orthorhombic MoO3(100) on tetragonal Ca3BN3(100) | r2SCAN+rVV10 with HSE06 band edges | valence offset (film less substrate) -3.19 eV | conduction offset (film less substrate) -1.28 eV
Ni3Mg on an amorphous Al2O3 substrate | r²SCAN (remark: a learned potential made the glass) | work function of the parted electrode 3.427 eV | unrelaxed work of separation 1.957 J/m²
cubic TiW(111) [bcc (111)]/tetragonal PdHg(110) stack | r2SCAN+rVV10 | work of separation 3.30 J/m² | shortest distance across 2.57 Å | contact potential -1.24 eV
crystalline Hf3MoC4 on an amorphous HfO2 substrate, with 7 interfacial O atoms per nm² | r²SCAN (remark: a learned potential made the glass) | work function of the parted electrode 5.201 eV
Ge/Si0.28125Ge0.59375Sn0.125 interface, strained to Ge (001) | HSE06 + spin-orbit coupling | electron barrier from the first layer into the second 0.019 eV | hole barrier from the first layer into the second 0.028 eV | calculated first layer's gap 0.716 eV | calculated second layer's gap 0.763 eV
two-layer Li2WSe4 | r2SCAN+rVV10 | normal stiffness 30.2 GPa/nm | shear stiffness 20.2 GPa/nm | gap between the layers' outermost nuclei 2.345 Å
Ca3Au contact to Si(111) | r2SCAN with HSE06 band edges (remark: this method failed its lab check) | electron barrier 0.28 eV | hole barrier 0.84 eV
crystalline HfZr on amorphous Al2O3 with 2 O/nm² between them | r²SCAN (remark: a learned potential made the glass) | work function of the parted electrode 3.899 eV | unrelaxed work of separation 3.486 J/m²
monoclinic Hf2Te(001)/orthorhombic InPO4(001) stack | r2SCAN+rVV10 (remark: this method failed a lab check: work of separation) | work of separation 1.57 J/m²
Y3Ge5 contact to AlGaN2(0001) | r2SCAN with HSE06 band edges (remark: this method failed its lab check) | electron barrier 1.65 eV | hole barrier 2.53 eV
Se in place of Si at the interface of NiSi(212) on Si(001), 1.69×10¹⁴ per cm² | r²SCAN (remark: an idealized interface; this method failed its lab check) | electron barrier 0.30 eV | hole barrier 0.48 eV
tetragonal Ti5Si4(001)/orthorhombic RuSb2(101) stack | r2SCAN+rVV10 | shortest distance across 2.37 Å | interface dipole -1.26 eV
bcc Ta(110)/tetragonal LuVO4(110) | r2SCAN+rVV10 with HSE06 band edges (remark: this method failed a lab check: a barrier's change between two metals on one substrate) | electron barrier 0.55 eV | hole barrier 3.87 eV
cubic CdTe(100)/cubic Mg3NF3(100) stack | r2SCAN+rVV10 | work of separation 0.47 J/m² | shortest distance across 2.35 Å | interface dipole 1.01 eV
orthorhombic LaInO3(001) on orthorhombic LaYO3(100) | r2SCAN+rVV10 with HSE06 band edges | valence offset (film less substrate) 0.07 eV | conduction offset (film less substrate) -1.93 eV
amorphous Ga0.5Ta0.5O1.45N0.36 gate dielectric on GaN | r2SCAN with hybrid band edges (remark: a learned potential made the glass; this method failed a lab check: barrier for electrons) | electron barrier 1.384 eV